With r2SCAN, we obtain for hexagonal Co3FeLaB (P6/mmm, no. 191) an ε2^inter(0.5 eV) of 70, an ε2^inter(0.75 eV) of 38, an ε2^inter(1 eV) of 32, an ε2^inter(1.25 eV) of 29, an ε2^inter(1.5 eV) of 26 and an ε2^inter(2 eV) of 25.

Calculations on orthorhombic ordered Hf0.5Ti0.5Si (Pmn2_1, no. 31) with r2SCAN yield a real part of the dielectric constant at a wavelength of 633 nm of 1.4 and an imaginary permittivity ε″ at 633 nm of 18.

With r²SCAN+rVV10, we obtain for monoclinic PtCoSe4 (C2/m, no. 12) a cell volume per atom of 19.1 Å^3/atom.

Calculations on triclinic FeCr2V3P6O24 (P1, no. 1) with r²SCAN+U yield a magnetization M of 0.08 μB/atom.

Calculations on hexagonal Al9FeSr (P6_3/mmc, no. 194) with r2SCAN yield an ε2^inter(3 eV) of 22 and an ε2^inter(5 eV) of 5.9.

Calculations on RbPbSb (P63mc) with r²SCAN shifted to the HSE06 gap + SOC yield a refractive index n (λ → ∞) of 3.76, an ε∞ of 14.1, a refractive index at 589 nm of 3.65, a long-wavelength refractive-index anisotropy of 0.936, a birefringence value (Δn) at λ = 589 nm of 1.145 and an optical absorption edge at 1 μm⁻¹ (direct transitions only) of 0.36 eV.

With r2SCAN, we obtain for YHfIn6 (P4/mmm) an electric field gradient (EFG) Vzz at yttrium nuclei of 1.90 ×10²¹ V/m², an Y-site field-gradient asymmetry parameter of 0.00, an electric field gradient (EFG) Vzz at hafnium nuclei of -5.93 ×10²¹ V/m², a Hf-site field-gradient asymmetry parameter of 0.00, a Hf quadrupolar coupling constant CQ (absolute value) of 483 MHz and a highest Hf NQR frequency of 103 MHz.

Calculations on tetragonal Pd3ScLa2Ge4 (P-4m2, no. 115) with r2SCAN yield a cell volume per atom of 20.4 Å^3/atom.

Calculations on rhombohedral uranium(III) nitride (UN) (R-3m, no. 166) with r2SCAN yield a mean net atomic charge of U from Bader analysis of 1.75 e and a mean net atomic charge of N from Bader analysis of -1.75 e.

With r²SCAN+rVV10, we obtain for monoclinic ZrTh2Sr3As6 (C2/m, no. 12) a 4p orbital population per As atom (occupied states) of 4.2 and an occupied As 4p band center relative to the valence band maximum of -1.78 eV.

With r2SCAN, we obtain for Ca2AlTaO6 (P21/c) a Pugh's ductility index (B/G) of 1.70, a longitudinal elastic wave velocity (vl) of 7.71 km/s, a speed of sound (transverse waves) of 4.42 km/s, a mean sound speed of 4.91 km/s, a ΘD of 656 K and a minimum lattice thermal conductivity of 1.9 W m-1 K-1.

With r²SCAN+rVV10, we obtain for orthorhombic InMnBa2S5 (Cmc2_1, no. 36) a max. atomic-sphere spin moment ms of 3.46 Bohr magnetons and an energy by which the best altermagnetic configuration is favored over the best non-altermagnetic one of -75 meV per magnetic atom.

With r2SCAN, we obtain for CaScGa2Al2 (P-3m1) a Ca 3d projected DOS at the Fermi level (states/eV per Ca atom) of 0.71, a Sc 3d projected DOS at the Fermi level (states/eV per Sc atom) of 0.87, a Ga 4s projected DOS at the Fermi level (states/eV per Ga atom) of 0.037, a Ga 4p projected DOS at the Fermi level (states/eV per Ga atom) of 0.22 and an Al 3p projected DOS at the Fermi level (states/eV per Al atom) of 0.32.

With r²SCAN+rVV10, we obtain for triclinic C13H10N4O (P-1, no. 2) a mh* at 15° from [1−10] of 6.3 m0.

Calculations on orthorhombic Cu5PdNi6 (Immm, no. 71) with r2SCAN yield a Ni 3d projected DOS at the Fermi level (states/eV per Ni atom) of 1.40, a Pd 4d projected DOS at the Fermi level (states/eV per Pd atom) of 0.59 and a Cu 3d projected DOS at the Fermi level (states/eV per Cu atom) of 0.25.

Calculations on quaternary Heusler SnNiCoMn (F-43m, no. 216) with r2SCAN yield a d(log moment)/d(log volume) of 0.32 and a bulk modulus (K) of 154 GPa.